Computed values

orthorhombic WGeSi in Cmmm / DFT (PBEsol) / density of states within about 0.2 eV of the Fermi level: 0.178 states/eV per atom / shear modulus (Hill average): 174.7 GPa / Young's modulus (Hill average): 411.1 GPa / Drude plasma energy (mean over directions): 2.831 eV / resistivity times mean free path, ρλ (mean over directions): 42.37 10⁻¹⁶ Ω m² / Poisson's ratio (Hill average): 0.176
L21 VMn2Si, at a pressure of 7.5 GPa / OFR2 / density of states within about 0.2 eV of the Fermi level: 0.767 states/eV per atom / mean Fermi velocity: 2.605 10⁵ m/s
rhombohedral In3Al2N4As in R3m, (10-10)-plane biaxial strain: -3%, cell clamped out of plane / MS-B86bl / density of states within about 0.2 eV of the Fermi level: 0.046 states/eV per atom
TaNbGe3As in Cm / DFT (r2SCAN) / density of states within about 0.2 eV of the Fermi level: 0.523 states/eV per atom
orthorhombic WCu2Ni in Pmmm, constrained to the WPt2Ni lattice / DFT-LDA / density of states within about 0.2 eV of the Fermi level: 0.832 states/eV per atom / mean Fermi velocity: 2.897 10⁵ m/s
HoCo3B2 in P6/mmm, +3% uniaxial strain along [11-20] / hybrid DFT (HSE06) (remark: doubtful) / density of states within about 0.2 eV of the Fermi level: 0.164 states/eV per atom / spin polarisation near the Fermi level: 9.12 %
tetragonal V3Mo2Rh in P4/mmm / DFT (r2SCAN) / density of states within about 0.2 eV of the Fermi level: 0.757 states/eV per atom / Drude plasma energy (mean over directions): 3.858 eV / Drude plasma energy (in the basal plane): 4.055 eV / Drude plasma energy (along c): 3.430 eV / resistivity times mean free path, ρλ (mean over directions): 13.03 10⁻¹⁶ Ω m² / resistivity times mean free path, ρλ (in the basal plane): 11.67 10⁻¹⁶ Ω m²
rhombohedral Ge5C3 in R3m / rev-vdW-DF2 / density of states within about 0.2 eV of the Fermi level: 0.160 states/eV per atom
SrMgZnSi2 in I-4m2 / DFT-LDA / density of states within about 0.2 eV of the Fermi level: 0.270 states/eV per atom
cubic Hf6NiPt in Pm-3 / WC / density of states within about 0.2 eV of the Fermi level: 1.165 states/eV per atom
rhombohedral Ca2Co3Pt in R-3m / DFT (r2SCAN) / density of states within about 0.2 eV of the Fermi level: 0.666 states/eV per atom / spin polarisation near the Fermi level: -55.63 % / largest spin moment on one atom: 1.786 μB
rhombohedral NbB2 in R-3m / r2SCAN-L / density of states within about 0.2 eV of the Fermi level: 0.525 states/eV per atom / mean Fermi velocity: 4.675 10⁵ m/s
HfAu2 in I4/mmm / BEEF-vdW / density of states within about 0.2 eV of the Fermi level: 0.556 states/eV per atom / mean Fermi velocity: 2.914 10⁵ m/s
Sn3C in Imm2 / r2SCAN+SOC / density of states within about 0.2 eV of the Fermi level: 0.204 states/eV per atom
tetragonal Hf2Zr3In in P4/mmm / DFT (r2SCAN) / density of states within about 0.2 eV of the Fermi level: 1.148 states/eV per atom / Drude plasma energy (mean over directions): 4.155 eV / Drude plasma energy (in the basal plane): 4.474 eV / Drude plasma energy (along c): 3.428 eV / resistivity times mean free path, ρλ (mean over directions): 11.51 10⁻¹⁶ Ω m² / resistivity times mean free path, ρλ (in the basal plane): 9.471 10⁻¹⁶ Ω m²
PtFe2 in Fm-3m / hybrid DFT (HSE06) / density of states within about 0.2 eV of the Fermi level: 0.348 states/eV per atom / spin polarisation near the Fermi level: -35.40 % / largest spin moment on one atom: 3.711 μB
Mo2GaC MAX phase in P63/mmc / DFT-LDA / density of states within about 0.2 eV of the Fermi level: 0.576 states/eV per atom
Rh3Sn in Pm-3m, on the lattice of Ni3Sn / hybrid DFT (HSE06) / density of states within about 0.2 eV of the Fermi level: 0.426 states/eV per atom / mean Fermi velocity: 6.596 10⁵ m/s
rhombohedral Co3Si2 in R-3m / DFT-LDA / density of states within about 0.2 eV of the Fermi level: 1.113 states/eV per atom / spin polarisation near the Fermi level: -27.47 % / largest spin moment on one atom: 0.200 μB
hexagonal ScCu5 in P6/mmm / HISS+SOC / density of states within about 0.2 eV of the Fermi level: 0.413 states/eV per atom
rhombohedral La2Ru3Fe in R-3m / DFT (PBEsol) / density of states within about 0.2 eV of the Fermi level: 1.178 states/eV per atom / spin polarisation near the Fermi level: -25.02 % / shear modulus (Hill average): 14.84 GPa / Young's modulus (Hill average): 43.04 GPa / elastic constant C11: 171.6 GPa / elastic constant C12: 150.9 GPa
TiV2C2 in Immm / optB86b-vdW / density of states within about 0.2 eV of the Fermi level: 0.415 states/eV per atom
tetragonal MoNi2Al in P4/mmm, under +4.5% shear between [110] and [001] / WC / density of states within about 0.2 eV of the Fermi level: 0.779 states/eV per atom / mean Fermi velocity: 3.780 10⁵ m/s
tetragonal Pt2AgAu5 in I4/mmm, under uniaxial strain of -3% in the [110] direction / DFT (PBEsol) / density of states within about 0.2 eV of the Fermi level: 0.428 states/eV per atom / energy relative to the unstrained cell: 1.843 meV/atom / uniaxial stress, positive in tension: -1.288 GPa
rhombohedral Zr3BN in R-3, constrained to the Zr3CN lattice / DFT (r2SCAN) / density of states within about 0.2 eV of the Fermi level: 0.637 states/eV per atom
monoclinic Ta2VN3 in Cm, constrained to the Ta2NbN3 lattice / r2SCAN+SOC / density of states within about 0.2 eV of the Fermi level: 0.059 states/eV per atom
tetragonal TaAlC2 in P4/mmm, constrained to the HfAlC2 lattice / HISS+SOC / density of states within about 0.2 eV of the Fermi level: 0.131 states/eV per atom
hexagonal ZrNiAs in P6_3/mmc / hybrid DFT (HSE06) / density of states within about 0.2 eV of the Fermi level: 0.480 states/eV per atom / shear modulus (Hill average): 83.95 GPa / Young's modulus (Hill average): 215.7 GPa / elastic constant C11: 313.9 GPa / elastic constant C12: 161.3 GPa / elastic constant C13: 96.15 GPa
Pt3Hg2 in P-3m1 / hybrid DFT (HSE06) / density of states within about 0.2 eV of the Fermi level: 0.464 states/eV per atom
infinite-layer SrCuO2 in P4/mmm, +2.25% shear strain between [110] and [001] / DFT (PBEsol) / density of states within about 0.2 eV of the Fermi level: 0.176 states/eV per atom / mean Fermi velocity: 6.816 10⁵ m/s / energy relative to the unstrained cell: 1.105 meV/atom / shear stress: 1.218 GPa
hexagonal Ba2PdCuSb2 in P-6m2 / DFT (PBEsol) / density of states within about 0.2 eV of the Fermi level: 0.369 states/eV per atom / shear modulus (Hill average): 27.64 GPa / Young's modulus (Hill average): 70.90 GPa / elastic constant C11: 108.0 GPa / elastic constant C12: 55.97 GPa / elastic constant C13: 27.19 GPa
La2ZrTaGe2 in Immm / r2SCAN+D3(BJ)-ATM+SOC / density of states within about 0.2 eV of the Fermi level: 0.930 states/eV per atom